Simulation summary

Zn4SSe2Te (space group No. 25) / HSE06 hybrid DFT / electron band mass 0.14 m_e
AlNbO4 (space group P2/c) / r2SCAN meta-GGA / electron band mass 1.45 m_e
ScAlO3 (space group No. 11) / TASK / electron band mass 3.15 m_e
Sr2ScAgF8 (space group I4/mmm) / DFT (PBEsol) / electron band mass 0.69 m_e
SrCaSn2O6 (space group No. 44) / DFT (PBEsol) / electron band mass 0.36 m_e
CsLiI2 (space group No. 71) / AK13 / electron band mass 0.83 m_e
SnSiO4 (space group No. 30) / optB86b-vdW / electron band mass 0.27 m_e
Sc3In3GaN7 (space group No. 160) / r2SCAN meta-GGA / electron band mass 0.39 m_e
InAl4As2Sb3 (space group Cm) / rev-vdW-DF2 / electron band mass 0.07 m_e
MgSiF6 (space group No. 148) / AM05 / electron band mass 0.55 m_e
SrMgAlNbO6 (space group No. 216) / DFT (PBEsol) / electron band mass 0.38 m_e
Sr2SbI (space group No. 166) / HSE06 hybrid DFT / electron band mass 0.39 m_e
AgAlTe2 (space group No. 115) / HSE06 hybrid DFT / electron band mass 0.15 m_e
BeZn4S3Se2 (space group No. 160) / r2SCAN+D3(BJ)-ATM / electron band mass 0.19 m_e
HgHfF6 (space group No. 148) / SCAN+rVV10 (remark: doubtful: it relaxed to a cell whose proportions differ from the given one's by over 8%) / electron band mass 0.71 m_e
LiTiRhSn (space group No. 216) / DFT (PBEsol) / electron band mass 0.90 m_e
Cs2SnGeF2Br4 (space group No. 6) / WC / electron band mass 0.56 m_e
AsSb3Se4Te2 (space group R3m) / r2SCAN+rVV10 / electron band mass 0.11 m_e
SnSi4C5 (space group No. 82) / DFT (PBEsol) (remark: doubtful) / electron band mass 0.31 m_e
CsAcSe2 (space group No. 194) / MVS / electron band mass 0.56 m_e
Ba2InAlO5 (space group Imma) / AM05 / electron band mass 0.29 m_e
SrAl2Te4 (space group No. 125) / r2SCAN meta-GGA / electron band mass 0.29 m_e
K2LiNbO4 (space group No. 82) / DFT (PBEsol) / electron band mass 0.68 m_e
CsRb3N6I2 (space group P4) / r2SCAN meta-GGA / electron band mass 0.71 m_e